First-principles data

| Crystal | Symmetry | Case | Theory | Remark | Result |
|---|---|---|---|---|---|
| D023 zirconium trialuminide | - | neutral antisite zirconium on the aluminum sublattice (site 1 of 3), 40-atom cell | LDA | - | electronic density of states near the Fermi level (within about 0.4 eV) 0.374 states/eV per atom |
| CsMn2P2 | I4/mmm | neutral manganese vacancy, 25-atom cell | GGA-PBEsol | doubtful: the run may have ended in a false, metastable or unconverged electronic or spin state | electronic density of states near the Fermi level (within about 0.4 eV) 0.638 states/eV per atom; spin polarization ratio near the Fermi energy -47.08 %; net spin magnetic moment per cell 15.89 μ_B; maximum local spin moment 1.710 μ_B |
| niobium diarsenide (NbAs2) | I4/mmm | neutral antisite arsenic on the niobium sublattice, 27-atom cell | PBE+D3(BJ) | - | electronic density of states near the Fermi level (within about 0.4 eV) 0.441 states/eV per atom |
| PtNi3Si4 | Pm | - | GGA-PBEsol | - | electronic density of states near the Fermi level (within about 0.4 eV) 0.295 states/eV per atom |
| C2SiTa | P63mc | aluminum atom occupying a silicon lattice site, 1 in 8 | GGA-PBE | - | electronic density of states near the Fermi level (within about 0.4 eV) 0.316 states/eV per atom |
| HfS4V | P2/c | - | r2SCAN+rVV10 | - | electronic density of states near the Fermi level (within about 0.4 eV) 0.403 states/eV per atom; spin polarization ratio near the Fermi energy 86.78 %; maximum local spin moment 1.205 μ_B |
| ordered Sn0.5Ge0.25Si0.25 | Pmm2 | antimony atom occupying a germanium lattice site, 25% Sb | PBE+D3(BJ) | - | electronic density of states near the Fermi level (within about 0.4 eV) 0.173 states/eV per atom |
| HfN3Ti2 | P-3m1 | neutral antisite titanium on the hafnium sublattice, 24-atom cell | r²SCAN | - | electronic density of states near the Fermi level (within about 0.4 eV) 0.373 states/eV per atom |
| HfN3Zr2 | P-3m1 | titanium atom occupying a hafnium lattice site, 1 in 4 | r²SCAN | - | electronic density of states near the Fermi level (within about 0.4 eV) 0.321 states/eV per atom |
| body-centered cubic barium | - | - | GGA-PBEsol | - | electronic density of states near the Fermi level (within about 0.4 eV) 1.392 states/eV per atom |
| ordered ZrS0.5SeTe0.5 | P3m1 | bismuth atom occupying a selenium lattice site (site 4 of 4), 1 in 12 | PBE+D3(BJ) | doubtful | electronic density of states near the Fermi level (within about 0.4 eV) 0.512 states/eV per atom |
| PdZn3 | P-6m2 | neutral zinc vacancy (next to 12 Zn), 36-atom cell | LDA | - | electronic density of states near the Fermi level (within about 0.4 eV) 0.337 states/eV per atom |